Computed values

Compound  Symmetry  Functional  Bulk modulus [GPa]
Mg$_2$Ca$_6$As$_2$Te$_5$  R-3m, No. 166  r2SCAN+rVV10  46
Rh$_2$FeSc  Fm-3m, No. 225  r2SCAN  176
CuMn2AlO6  Ibca  r2SCAN+U  199
BiKSi$_2$O$_4$  P-3m1, No. 164  r2SCAN  35
NiZnB$_2$O$_5$  P-1, No. 2  PBEsol  143
ThScYCsTe$_2$  P4mm, No. 99  r2SCAN  39
HfTa3N6  P21/m  r2SCAN  300
PbPd$_2$Tb$_2$  P4/mbm, No. 127  r2SCAN  91
TcBi$_{14}$PbAs$_8$S$_{12}$  Cm, No. 8  r2SCAN+rVV10  41
Ga$_2$PBr$_3$  I-42d, No. 122  r2SCAN  19
LiTeOF$_5$  P-1, No. 2  r2SCAN  10
ordered Cd$_{0.75}$Zn$_{0.25}$O  Pmn2$_1$, No. 31  r2SCAN  116
K$_3$TaO$_8$  I-42m, No. 121  r2SCAN+rVV10  43
Pd$_{20}$Sb$_7$  R-3, No. 148  r2SCAN  153
MoLaO$_5$  P-1, No. 2  r2SCAN  80
AlSc$_3$O$_6$  R-3, No. 148  r2SCAN+rVV10  197
kyawthuite (BiSbO$_4$)  C2/c, No. 15  r2SCAN  99
Nb6Ni8Sn9  F-43m  r2SCAN  136
Be$_{12}$LaSi  C2/m, No. 12  r2SCAN  110
LaNaSi$_2$Te$_2$O$_{12}$  P312, No. 149  r2SCAN+rVV10  105
RbBi2  Fd-3m  r2SCAN+rVV10  33
RuSi  Pnma, No. 62  PBEsol  242
Y$_5$SiTe$_4$  I4/m, No. 87  r2SCAN+rVV10  66
Ba2W3S8  P321  r2SCAN+rVV10  45
Al$_2$Ni$_3$  I4/mmm, No. 139  r2SCAN  184
Th$_7$GdLaPb$_7$Cl$_{48}$  P1, No. 1  r2SCAN+rVV10  20
Ir$_{15}$Os$_3$W$_{14}$  P2$_1$/m, No. 11  r2SCAN  365
Cu$_{17}$IrP$_9$  I-4m2, No. 119  r2SCAN  134
La$_2$BaGeSe$_2$  Pmma, No. 51  r2SCAN+rVV10  54
lanarkite-type MoPb$_2$O$_5$  -  r2SCAN  35
SrTeI6  R-3  r2SCAN  15
In$_{15}$CdO$_{24}$  P2/c, No. 13  r2SCAN  164